First-principles data

According to r2SCAN+rVV10, Rb₅Au₂OCl (space group Immm) has an electron effective mass along the a axis of 0.63 m₀, an electron effective mass along b of 0.77 m₀ and an electron effective mass along the c axis of 1.5 m₀.
At the r2SCAN+rVV10 level, the thallium strontium uranium selenide Tl₂SrUSe₄ (space group P2/m) shows a conduction-band effective mass at 3° from the a axis of 1.6 m₀, an electron effective mass along b of 1.8 m₀ and an effective electron mass at 3° to the ab-plane normal of 36 m₀.
At the r2SCAN meta-GGA level, the strontium copper hydride SrCuH₃ (space group Cmc2₁) shows an electron effective mass along the a axis of 0.31 m₀, an electron effective mass along b of 1.2 m₀ and an electron effective mass along the c axis of 1.3 m₀.
At the r2SCAN+U+rVV10 level, the francium nickel chloride Fr₂NiCl₅ (space group P4/mmm) shows an effective mass of conduction electrons within the a–b plane of 7.6 m₀.